ordered MgSb1.5As0.5 [Cm, monoclinic] was studied in PET-OMAD-S (machine-learned potential), where its ΔH_f equals -0.18 eV atom⁻¹.

Within r2SCAN meta-GGA, the zirconium vanadium antimonide Zr6VSb2 [P31m, trigonal] is found to have a lattice constant a of 7.758 Å and a c-axis lattice parameter of 3.776 Å.

A neutral Al vacancy in LaAlTa2O8 [Cm] (48-atom cell, from the pure elements) was studied in MACE-MPA-0+D3(BJ) (machine-learned potential), where its formation energy equals 7.76 eV.

Within PET-OMAD-S (machine-learned potential), Hg replacing Al (next to 6 Al, 2 Cu, 2 Ti and 2 W) in Ti2WCuAl8 intermetallic [Amm2, orthorhombic] (substituted fraction x = 1/24) is found to have a substitution energy of 0.71 eV.

Within HSE06 hybrid DFT, Li3TaNb2Co3Al3 [Imm2, orthorhombic] is found to have a theoretical density of 7.015 g/cm³, a mean distance to the closest neighbouring atom of 2.542 Å, a lattice constant a of 4.160 Å, a b of 12.48 Å, a c-axis lattice parameter of 5.884 Å and an average distance d_avg from Ta to the 8 nearest atoms of 2.551 Å.

Y3Pd2Mg intermetallic [P4/mmm, tetragonal] was studied in AM05, where its theoretical band gap E_g equals 0.00 eV.

Within DFT-LDA, the Ag2TeI4(100) surface [I4/m, tetragonal] (12.0 Å thick film) is found to have an electron affinity (EA) of 5.23 eV.

Within SevenNet-l3i5 (machine-learned potential), the vanadium iridium telluride V2IrTe6 [C2/m, monoclinic] is found to have a ΔH_f of -0.26 eV atom⁻¹.

Within PET-OMat-S (machine-learned potential), Fe4Co3Pd [I41/amd] is found to have a compression modulus of 169 GPa.

Within GGA-PBEsol, neutral F at an interstitial site in radium hafnium sulfide RaHfS3 [Amm2, orthorhombic] (periodic cell with 30 atoms) is found to have a maximum host-atom displacement of 0.879 Å.

Ti3Pd3Si2Ge [P-6, hexagonal] was studied in GGA-PBEsol, where its density of states N(E) averaged over approximately E_F ± 0.4 eV equals 0.637 states/eV per atom and its formation energy referenced to the P-62m phases of TiPdGe and TiPdSi equals -7.19 meV atom⁻¹.

Within r2SCAN meta-GGA, Sn replacing As in lautite (CuAsS) (substituted fraction x = 1/16) is found to have a lattice constant a of 11.36 Å, a b of 3.786 Å, a c-axis lattice parameter of 5.425 Å, an average nearest-neighbor distance at the 4-coordinate dopant site of 2.585 Å and a volumetric strain based on volume per atom of 0.885 %.

The (10-10) surface of CsMgI3 [P63/mmc] (21.1 Å film) was studied in HSE06 hybrid DFT, where its theoretical minimum vertical band gap equals 4.421 eV. Experimentally, bulk CsMgI3 (CsNiCl3 type, P63/mmc) has a band gap of 4.8 eV (approximate value).

Within DFT-LDA, Sn replacing Se in rock-salt magnesium selenide (substituted fraction x = 1/27) is found to have a total spin moment per cell of 2 Bohr magnetons and a largest local magnetic moment (spin contribution) of 0.843 Bohr magnetons.

Na substituting for Al in purple plague (AuAl2) [Fm-3m] (12.5% Na) was studied in r2SCAN+SOC, where its density of states N(E) averaged over approximately E_F ± 0.4 eV equals 0.327 states/eV per atom.

Within r2SCAN+rVV10, a neutral Fe antisite on the Mo site in cesium iron molybdenum oxide CsFeMo2O8 [P-3, trigonal] (periodic cell with 36 atoms) (remark: not the ground state) is found to have a total spin moment per cell of 17 Bohr magnetons and a largest local magnetic moment (spin contribution) of 4.026 Bohr magnetons.